monoclinic HfO2 (P21/c, no. 14), In–Zr complex (In_Hf–Zr_Hf), charge +1, spin 1, about C1 symmetry, nucleus: O with 1 Zr at 2.15 Å, 1 In at 2.20 Å and 1 Hf at 2.28 Å, with the most spin; DD-PBE0 on HSE06 geometries; ¹⁷O hyperfine coupling (A_xx + A_yy + A_zz)/3: -21.9 MHz; ¹⁷O dipolar hyperfine coupling T (A∥ = a_iso + 2T): -60.0 MHz; ¹⁷O nuclear quadrupole coupling e²Qq/h: -13.6 MHz; site spin magnetisation (Voronoi-cell integration): 0.824 electrons
grain-boundary diffusion of interstitial O along the Σ3 (112)[1-10] STGB of CsCl-type RhAl; PBEsol (remark: not checked against measurements); migration barrier in the easiest direction minus the bulk's, plus the segregation energy: -0.57 eV
reaction RuCp(CO)2* → Ru(CO)2* + (Cp)* on Ru(10-11); rev-vdW-DF2 (remark: this method puts whole depositions too far uphill); reaction energy relative to isolated adsorbed species, without coadsorbate interactions: -0.49 eV
otherwise clean (10-10) surface of wurtzite ZnO at an adsorbed hydrogen coverage of 4.5 atoms nm⁻², 1.34 nm² surface cell; HSE06//r²SCAN+rVV10; valence band maximum of the slab's upper half relative to vacuum: -7.21 eV; conduction band edge of the slab's upper half on the absolute (vacuum) scale: -4.48 eV